DFT results

gas-phase reaction InMe2(NEt2) → InMe2 + NEt2 / PBE0-D3(BJ) / In-N distance to the leaving ligand in the reactant: 2.036 Å / total Wiberg-Mayer bond order to the leaving ligand: 0.93 / relaxed force constant of the bond that breaks: 271 N/m / Bader charge on the leaving ligand in the reactant: -0.56 e / electronic dissociation energy to unrelaxed fragments: 279 kJ/mol
gas-phase reaction AsCl2(NHtBu) → AsCl2 + NHtBu / a collision-limit estimate on r²SCAN-D4//PBE0-D3(BJ) (remark: not checked against measurements) / log10 of an upper bound on the high-pressure rate constant in s⁻¹ (200 °C): -8.3 / log10 of an upper bound on the high-pressure rate constant in s⁻¹ (300 °C): -3.3 / log10 of an upper bound on the high-pressure rate constant in s⁻¹ (400 °C): 0.1
surface decomposition of CH₃CHCHN(CH₂)CH₂* to CH₂CHCHN(CH₂)CH₂* + H* on the Si termination of NiSi₂(111) / r²SCAN+rVV10//rev-vdW-DF2 (remark: not checked against measurements) / reaction energy (each species adsorbed separately): 0.58 eV
Pd(OH) + O channel of gas-phase PdO(OH) dissociation / ωB97M-V//ωB97X-D3(BJ) (remark: not checked against measurements) / bond dissociation energy at 0 K: 2.50 eV
C₂H₂(ads) on NbSi₂(101̄2) with Si termination / optB88-vdW//rev-vdW-DF2 (remark: the same calculation in rev-vdW-DF2 missed its lab check) / adsorption energy (negative if bound): -2.61 eV / formation energy (against CH4(g) and H2(g)): 1.82 eV
[PtCl(OH)(H₂O)₂]⁰(aq), square planar, singlet / ωB97M-V/SMD//B3LYP-D4 with 12 explicit outer waters / total intrinsic atomic orbital charge on the outer waters: 0.15 e
a-SiO₂ with a surface OH coverage of 4.1 per nm², reaction O-H* + RuO4 → O-RuO3(OH)* at a full inhibitor layer of CF3COOH (bound by CF3COOH + OH* → C2O2F3* + H2O; 3.4 per nm²), 1.45 nm² cell / r²SCAN+rVV10 (remark: one patch of a glass that a learned potential made; the slab has a lower form) / reacting H-O distance at the transition state (shorter of two): 1.06 Å / reacting H-O distance at the transition state (longer of two): 1.41 Å / reacting Ru-O distance at the transition state: 2.38 Å
adsorbed NH₂ layer on Sc/Si-terminated ScSi(010) (lattice constants c < a < b), 1.16 nm² cell / rev-vdW-DF2 (remark: the surface itself rearranges; may be far too high, as forms that rebuild the surface were set aside) / work function (12.0 per nm²): 2.55 eV / mean Bader charge per adsorbate (12.0 per nm²): -0.68 e / work function (12.9 per nm²): 2.53 eV / mean Bader charge per adsorbate (12.9 per nm²): -0.68 e / work function (13.8 per nm²): 2.37 eV / mean Bader charge per adsorbate (13.8 per nm²): -0.69 e